{"formula": "Cs2Pt3Se4", "sg": "Fmmm", "case": "evaluated at temperature T = 300 K", "xc": "r2SCAN+rVV10", "median mean free path of heat carriers [nm]": 16, "median v_g (heat carriers) [km/s]": 1.3, "median relaxation time τ of the heat carriers [ps]": 12}